At the r2SCAN+rVV10 level, a film of cubic TiIr3 (100) on cubic lead selenide (100) (remark: this method failed a lab check: work of separation) shows a work of separation W_sep of 2.73 J/m^2. At the r2SCAN with hybrid band edges level, amorphous Al1O0.33N0.78 on InGaP2 (remark: a learned potential made the glass; this method failed its lab check) shows a conduction band offset (Al1O0.33N0.78 minus InGaP2) of 1.311 eV and a valence band offset (barrier for holes from InGaP2 into Al1O0.33N0.78) of 1.311 eV. According to r2SCAN with HSE06 band edges, largely disordered CaMg on amorphous HfO2 (remark: a learned potential made the glass; doubtful) has a p-type Schottky barrier height of 4.752 eV. According to r2SCAN+rVV10, a film of hexagonal molybdenum phosphide (0001) on tetragonal manganese dioxide (110) (remark: this method failed a lab check: work of separation) has a work of separation W_sep of 3.70 J/m^2. According to DFT-r2SCAN, an a-SiO2/largely crystalline HfO2 stack with a dipole layer of 75% Ti/25% Sr oxide (remark: a learned potential made the glass) has a ΔVt of -0.443 V, an added thickness of 2.456 Å and a ΔE per cation vs. crystalline oxide of -0.286 eV. According to r2SCAN+rVV10, dimolybdenum carbide (110) covered by gold (111) has a work of separation W_sep of 3.11 J/m^2, an effective work of adhesion min(W_sep, 2γ_metal) of 2.45 J/m^2, a wetting angle θ of 0 deg and an interfacial separation of 1.98 Å. According to r2SCAN with HSE06 band edges, the trimolybdenum silicide/silicon (110) metal-semiconductor junction, with segregated In (remark: this method failed its lab check) has an n-type Schottky barrier height of 0.50 eV and a p-type Schottky barrier height of 0.62 eV. According to r2SCAN+rVV10, Rh(111) on LiGaO2(010) (β-NaFeO2 structure) has an interfacial separation of 1.86 Å. According to r2SCAN+rVV10 with HSE06 band edges, a hexagonal tungsten diselenide (0001)/monoclinic yttrium orthosilicate (20-1) junction has a band offset VBM(WSe2) − VBM(Y2SiO5) of 2.01 eV and a band offset CBM(WSe2) − CBM(Y2SiO5) of -3.14 eV. According to DFT-r2SCAN, crystalline CuMo deposited on a-HfO2, with 4.5 interfacial O atoms per nm² (remark: a learned potential made the glass) has a work function of the separated electrode of 5.059 eV and an unrelaxed W_ad of 2.386 J/m^2. At the r2SCAN+rVV10 level, R-3m Ba3As2O8(01-12) on I-42d CuGaSe2(110) shows a work of separation W_sep of 0.73 J/m^2, a minimum atom–atom distance between film and substrate of 1.94 Å and an interface dipole of -2.04 eV. According to r2SCAN+rVV10 with HSE06 band edges, an orthorhombic zinc silicon nitride (010)/monoclinic nickel tungstate (120) junction has a band offset VBM(ZnSiN2) − VBM(NiWO4) of 1.45 eV and a band offset CBM(ZnSiN2) − CBM(NiWO4) of 2.44 eV. At the r2SCAN+rVV10 with HSE06 band edges level, a hexagonal yttrium disilicide (11-20) contact to trigonal titanium disulfide (0001) (remark: this method failed a lab check: a barrier's change between two metals on one substrate) shows an n-type Schottky barrier height of 0.24 eV and a p-type Schottky barrier height of 0.37 eV. According to r2SCAN+rVV10, a film of hexagonal titanium (10-10) on α-V3S (100) has a work of separation W_sep of 4.19 J/m^2, a minimum atom–atom distance between film and substrate of 2.36 Å and a ΔΦ (Ti relative to V3S) of 0.44 eV. According to r2SCAN with hybrid band edges, an a-Y0.7Hf0.3O1.41N0.16/4H-SiC gate stack (remark: a learned potential made the glass; this method failed a lab check: barrier for electrons) has a conduction band offset (Y0.7Hf0.3O1.41N0.16 minus 4H-SiC) of 0.064 eV. At the r2SCAN+rVV10 level, a film of t-HfO2 (001) on hexagonal tungsten mononitride (10-12), which rearranged (remark: this method missed its lab check) shows a film's out-of-plane static permittivity of 16.3. According to DFT-r2SCAN, largely disordered HfPt on amorphous Al2O3 with 2 O/nm² between them (remark: a learned potential made the glass; this method failed its lab check) has a WF_eff of 3.739 eV. According to r2SCAN+rVV10, V-terminated trivanadium silicide (001) covered by niobium (110) has a work of separation W_sep of 4.40 J/m^2, an effective work of adhesion min(W_sep, 2γ_metal) of 4.40 J/m^2, a wetting angle θ of 39 deg and an interfacial separation of 1.53 Å. According to r2SCAN+rVV10 with HSE06 band edges, tetragonal zirconia-structured hafnium oxide (001) covered by iridium (111) has an n-type Schottky barrier height of 2.51 eV. At the HSE06+SOC level, InP/In0.5625Al0.4375As on InP(001) shows a band offset CBM(In0.5625Al0.4375As) − CBM(InP) of 0.140 eV, a band offset VBM(InP) − VBM(In0.5625Al0.4375As) of -0.231 eV, a calculated band gap of InP of 1.384 eV and a calculated band gap of In0.5625Al0.4375As of 1.293 eV. According to DFT-r2SCAN, crystalline W3YC4 deposited on a-Al2O3, with 7 interfacial O atoms per nm² (remark: a learned potential made the glass) has a work function of the separated electrode of 3.614 eV. According to DFT-r2SCAN, crystalline Sc on amorphous ZrO2 (remark: a learned potential made the glass) has a work function of the separated electrode of 3.393 eV and an unrelaxed W_ad of 5.750 J/m^2. According to HSE06+SOC, the ZnS0.625Se0.0625Te0.3125/Hg0.125Mg0.875S heterojunction grown on GaAs(001) has a band offset CBM(Hg0.125Mg0.875S) − CBM(ZnS0.625Se0.0625Te0.3125) of -0.222 eV, a band offset VBM(ZnS0.625Se0.0625Te0.3125) − VBM(Hg0.125Mg0.875S) of 1.498 eV, a calculated band gap of ZnS0.625Se0.0625Te0.3125 of 2.139 eV and a calculated band gap of Hg0.125Mg0.875S of 3.415 eV. According to r2SCAN with HSE06 band edges, the VPd3/silicon (001) metal-semiconductor junction (remark: this method failed its lab check) has an n-type Schottky barrier height of 0.67 eV and a p-type Schottky barrier height of 0.44 eV.